Computed values

crystal & symmetry & method & D(E$_{F}$) [per eV per atom] \\
\hline
CoGa$_{2}$Mg$_{6}$ & Imm2 & r2SCAN meta-GGA & 0.35 \\
Bi$_{3}$Pd$_{12}$Pt & P4/mmm & r2SCAN meta-GGA & 0.36 \\